| Formula | Space group | System | Functional | Remark | Result |
|---|---|---|---|---|---|
| CaTl2HgF6 | P1 | neutral F vacancy (site 5 of 6), 30-atom cell | DD-r2SCANH | - | calculated energy separation between the highest filled and lowest empty states 2.607 eV; net spin magnetization integrated over the cell 1 μ_B; highest spin magnetic moment among all atomic sites 0.281 μ_B |
| Al7P6As | #160 | neutral As antisite on the Al site (site 4 of 7), 56-atom cell | HSE | - | calculated energy separation between the highest filled and lowest empty states 0.341 eV; net spin magnetization integrated over the cell 0.000 μ_B; highest spin magnetic moment among all atomic sites 0.000 μ_B |
| In3AlSe6 | Cm | Sn substituting for In (4-fold site), 1 in 12 | r2SCAN+rVV10 | - | calculated energy separation between the highest filled and lowest empty states 0.000 eV |
| LiLa2FeO6 | #148 | Ca incorporated on the La sublattice, 1 in 8 | M05-2X | not the ground state | calculated energy separation between the highest filled and lowest empty states 0.000 eV; net spin magnetization integrated over the cell 13 μ_B; highest spin magnetic moment among all atomic sites 3.230 μ_B |
| ScAlO3 perovskite | #62 | Mn incorporated on the Al sublattice, 1 in 8 | r²SCAN | - | calculated energy separation between the highest filled and lowest empty states 1.122 eV |
| In4Ga3P2As5 | #160 | neutral As vacancy (site 4 of 5), 42-atom cell | HSE | doubtful: the moment doesn't fit the electron count, so bands are partly filled on this k-mesh | calculated energy separation between the highest filled and lowest empty states 0.000 eV; net spin magnetization integrated over the cell 0.500 μ_B; highest spin magnetic moment among all atomic sites 0.068 μ_B |
| FeGa3 | #136 | Re incorporated on the Fe sublattice, 1 in 8 | r²SCAN | doubtful | calculated energy separation between the highest filled and lowest empty states 0.000 eV |
| CdIn4Sb4S | #8 | - | TM | - | calculated energy separation between the highest filled and lowest empty states 0.000 eV |
| Li2PdBr6 | P-31m | neutral H interstitial, 27-atom cell | vdW-DF3-opt1 | - | calculated energy separation between the highest filled and lowest empty states 0.000 eV |
| BiSb3Te3 | #12 | Cl incorporated on the Te sublattice (next to 3 Bi and 3 Sb), 1 in 18 | HSE06+D3(BJ) | - | calculated energy separation between the highest filled and lowest empty states 0.000 eV |
| AgGaTe2 | #115 | Pb incorporated on the Ag sublattice, 1 in 8 | BEEF-vdW | - | calculated energy separation between the highest filled and lowest empty states 0.000 eV |
| In5PAs3Sb | #5 | Ge incorporated on the As sublattice (site 2 of 3), 1 in 9 | GGA-PBEsol | - | calculated energy separation between the highest filled and lowest empty states 0.000 eV |